Calculated properties

(110)-oriented SrCa4Mg surface (#123), film 8.5 angstroms in thickness
functional: HSE06
calculated band-gap energy: 0.00 eV

Sc5PSe4 (#87)
functional: HSE03
calculated band-gap energy: 0.00 eV

RbInSbH (R3m)
functional: HSE06
calculated band-gap energy: 1.37 eV

(100)-oriented Sn2Ge3SeTe4 surface (#44), film 8.4 angstroms in thickness
functional: HSE06
calculated band-gap energy: 0.67 eV

Ga2AlAsSe3 (#8)
functional: HSE06
calculated band-gap energy: 1.23 eV

Fe2CoPtB2 (#42)
functional: PBEsol+DMFT
calculated band-gap energy: 0.00 eV

(010)-oriented SrMg5In2 surface (#71), film 13.0 angstroms in thickness
functional: PBEsol
calculated band-gap energy: 0.00 eV

CaMgAu4In2 (R-3m), (11-20) surface, 9.5 Å film
functional: HSE06
calculated band-gap energy: 0.00 eV

Mg2Zr2Zn, (001) slab, approximately 10 Å thick, indexed in the ordered unit cell, with Cd on the outermost Mg sites
functional: HISS+SOC
calculated band-gap energy: 0.00 eV

(010)-oriented RuSbAs surface (#14), film 16.1 angstroms in thickness
functional: HSEsol
calculated band-gap energy: 0.47 eV

MgSe2 (#12)
functional: MS0
remark: doubtful: it relaxed to a cell whose proportions differ from the given one's by over 8%
calculated band-gap energy: 0.56 eV

HfNiGe (#186)
functional: TM
calculated band-gap energy: 0.00 eV